DFT results

compound  system  functional  remark  result
neutral Si–O bond hydrolysis in SiF3–OSi(OH)3 (SiO2 cluster model) in water  6 further explicit waters, in pure water, associative path  ωB97M-V/SMD//B3LYP-D4  this method missed its lab check  electronic energy of INT3 (adduct) relative to the separated reactants -52.5 kJ/mol; E_elec(PC) rel. to isolated reactants -60.8 kJ/mol
amorphous In-Ga-Zn oxide (In:Ga:Zn = 1:4:1)  Ga atom (bonded to 4 O; 3.32 Å from the defect) at interstitial H (charge -1; as a hydroxyl; nearest metals Ga at 2.4 Å, Ga at 2.7 Å, In at 2.8 Å, In at 3.0 Å and Ga at 3.1 Å)  r²SCAN  not checked against measurements; a learned potential made the glass; metals trap two of the electrons, and in HSE06 such forms are almost never as stable as charge +1; without the cell's charged background, about 0.2 eV higher per unit of positive charge; with the core hole its sign may differ  initial-state Ga 1s core-level binding energy shift relative to the Ga average in the defect-free film -0.06 eV; Ga 1s binding energy shift in the initial-state approximation, relative to the same atom without the defect -0.01 eV
a-SiO2 surface with 4.1 Si-CH3 moieties per nm²  recoil ejection of Si from the surface, kick along the outward normal to the Si atom, which has 4 Si-O bonds to the surface and lies 5.60 Å below the highest atom, 1.45 nm² cell at 0 K, one trajectory after a recoil of 28.22 eV  r2SCAN molecular dynamics  a learned potential made the glass  Si kinetic energy perpendicular to the surface at 38.49 fs 4.58 eV; Si kinetic energy perpendicular to the surface at 47.49 fs 3.30 eV; Si kinetic energy perpendicular to the surface at 57.99 fs 2.42 eV; Si kinetic energy perpendicular to the surface at 71.49 fs 1.85 eV; Si kinetic energy perpendicular to the surface at 86.49 fs 1.56 eV; Si kinetic energy perpendicular to the surface at 101.49 fs 1.38 eV
C diffusion along the coincidence interface of Ru(0001) with Ta-terminated WC-type TaN(0001)  matched at 16:13 surface cells, rotated by 13.9°, TaN strained by 2.2% and 2.2%  RPBE  the same calculation in r2SCAN missed its lab check; an idealized interface; metastable, as the host can rebuild around the defect  activation energy for diffusion along [2-1-10] (including any defect formation energy) 2.62 eV; activation energy for diffusion along [01-10] (including any defect formation energy) 2.62 eV; change in diffusion activation energy from bulk to boundary (direction of lowest activation energy) 1.23 eV; Q_gb,min − Q_bulk + E_seg -0.88 eV
all-amorphous HfO2-on-In2O3 stack  O vacancy with added 2 H (charge +4; 5.2 Å into the amorphous In2O3 from the interface; nearest its centre are O at 1.7 Å, In at 1.8 Å and O at 1.9 Å) in a stack  PBEsol on HSE06 geometries  atoms' shifts narrowly missed their lab check; one small model of the interface; includes a wider rearrangement of the stack; an unsure alignment; the passivant doesn't stay bonded at the defect  defect-induced O 1s BE shift in the initial-state approximation (one atom, 5.8 Å from the defect center) 0.42 eV
interstitial-type O defect near the boundary of non-crystalline HfO2 on non-crystalline InGa3Zn2O8  4.1 Å into the amorphous HfO2 from interface 2, bonded to 2 Hf + 1 O at charge 0, bonded to 5 Hf at charge -2  HISS  one site in one model; a metastable level in HSE06; its depth differs with its charge; the same calculation in HSE06 missed its lab check  E(0/-1) − E_V, with E_V of amorphous InGa3Zn2O8 2.69 eV
Ir(acac)2(ad) → Ir(CH3C(O)CHC(CH2)O)(acac)(ad) + H(ad) on the (100) face of iridium  acac: acetylacetonate  optB88-vdW//rev-vdW-DF2  the same calculation in rev-vdW-DF2 missed its lab check; the barrier may be far too high, as the path may not begin at the reactant's lowest pose  activation energy (E_a) relative to the adsorbed reactant state 0.93 eV
Ga2O3 with an amorphous structure  H atom (neighbours Ga at 1.56 Å (which has 3 O); nearest O at 2.41 and 2.62 Å) at an O vacancy holding one H (charge 0; as H on metal; the missing O was bonded to 3 Ga; nearest metals Ga at 1.8 Å, Ga at 2.3 Å, Ga at 2.8 Å, Ga at 3.1 Å and Ga at 3.6 Å)  HSE06 on r2SCAN geometries  a learned potential made the glass; this form is never the stable one in HSE06  s-orbital spin population in the atom's PAW sphere 0.001 electrons
amorphous-phase HfO2  reaction Hf-O + H2S → Hf-SH + H-O of one molecule with one Hf-O bond, at one 2.01 Å bond picked as typical, with the attacked Hf bonded to 5 O, and the leaving O to 3 Hf at angles of 104° and 137° to the bond, at the transition state  r2SCAN+rVV10  a learned potential made the glass; other bonds change too; the attacked bond doesn't fully break  ν_imag (rest of the glass frozen) 638 cm⁻¹; distance between the attacked Hf and the leaving O 2.10 Å; Hf–S distance (attacked atom to the molecule's S) 2.71 Å; distance between the attacking molecule's sulfur and the transferring hydrogen 1.51 Å; distance between the leaving O and the transferred H 1.39 Å
reconstructed clean β-Si3N4(0001)  one impact of a neutral 35 eV Ar atom, incident along the normal, aimed at a point 0.1 Å from the highest atom, which is N, on a line that passes 0.10 Å from N at the top and 1.47 Å from Si 0.6 Å below the top, slab at 0 K, depths below the host's highest atom, negative above it  r2SCAN molecular dynamics  one trajectory, not a mean  kinetic energy (KE) of the substrate atoms at a simulation time of 1 fs 0.00 eV; kinetic energy (KE) of the substrate atoms at a simulation time of 6 fs 0.00 eV; kinetic energy (KE) of the substrate atoms at a simulation time of 11 fs 0.06 eV; kinetic energy (KE) of the substrate atoms at a simulation time of 16.1 fs 1.51 eV; kinetic energy (KE) of the substrate atoms at a simulation time of 17.2 fs 2.33 eV; kinetic energy (KE) of the substrate atoms at a simulation time of 23.2 fs 8.26 eV
aqueous cleavage of the Zn-O bond of Zn(OH)(H2O)2-OSn(OH)3 (a cluster model of an oxide of In, Ga, Zn or Sn, such as IGZO or ITO) by F⁻  3 further explicit waters, etchant at 1 mol/L, a path on which the metal first binds the new group  ωB97M-V/SMD//B3LYP-D4  this method missed its lab check; includes the metal's uptake of water; the metal may hold too few waters; forms with a further bridge, which can be much lower, were left out  reactant-complex free energy at 25 °C, referenced to the free reactants -83.6 kJ/mol; G_rel of the 1st TS (forming Zn–F bond, 25 °C, zero at separated reactants) -67.4 kJ/mol
amorphous-phase WO3  reaction W-O + NH3 → W-NH2 + H-O of one molecule with one W-O bond, at one 1.69 Å bond picked as typical, with the attacked W bonded to 6 O, and the leaving O to 1 W  r2SCAN+rVV10  a learned potential made the glass; its cells are open ones, with large voids; the attacked bond doesn't fully break  zero-point energy correction to the transition-state energy relative to the free gas and the empty glass -0.02 eV; ZPE correction to the reaction energy (from the gas-phase molecule and pristine glass) 0.11 eV
single In adatom on the W(100) surface  -  PBEsol  the same calculation in r2SCAN+rVV10 missed its lab check on metal adatoms  adatom adsorption energy E_ads (gas-phase atom as zero, negative if bound) -3.992 eV
hydroxylated monoclinic ZrO2(-111), with 4.5 bridging OH per nm²  reaction O-Zr(NEt2)3* + H2O → O-Zr(NEt2)2(OH)* + HNEt2 (co-reactant's ligand exchange; following O-H* + Zr(NEt2)4 → O-Zr(NEt2)3* + HNEt2; the grafted Zr is bonded to two O of the surface), 1.33 nm² cell  r2SCAN+rVV10  this method missed its lab check on barriers; other bonds change too; the barrier may be largely the molecule's release from another site  reverse barrier height measured from the adsorbed product state 0.97 eV
amorphous oxide with a metal composition of In:Ga:Zn = 2:3:1  O atom (bonded to 3 Ga and 1 Zn; to 2 Ga and 1 Zn without the defect; 3.70 Å from the defect) at an O vacancy (charge +2; the missing O was bonded to 2 In, 1 Ga and 1 Zn; nearest metals In at 2.0 Å, Zn at 2.0 Å, In at 2.4 Å, Ga at 2.6 Å and Ga at 3.6 Å)  HSE06 on r2SCAN geometries  such values missed their lab check; a learned potential made the glass  ¹⁷O quadrupolar coupling constant C_Q -4.21 MHz
ferroelectric orthorhombic (Pca2_1) Hf0.5Zr0.5O2(111) sandwiched between short-circuited Pt(111) electrodes  6 cation planes thick, ordered alloy, fcc Pt strained to fit the film, abrupt single-domain model, polarization counted from cubic fluorite, with 1/2 H added for each outermost cation at its top interface, polarized toward the top interface  PBEsol with a finer k-mesh on r2SCAN+rVV10 geometries  not checked against measurements; an electrode reconstructed; an electrode reconstructed in the reference capacitor; includes any change in the interface's reconstruction  energy of hydrogenating the interface from its stoichiometric state, referenced to H2 at 0 K, uncorrected -0.28 eV per H added